| Compound | Space group | System | Method | Calculated electronic band gap [eV] |
|---|---|---|---|---|
| HfVS₄ | P-3m1, trigonal | +2% biaxial strain parallel to (0001) | PW91 | 0.00 |
| In₃Ga | Cmmm, orthorhombic | at 2 GPa | LDA | 0.00 |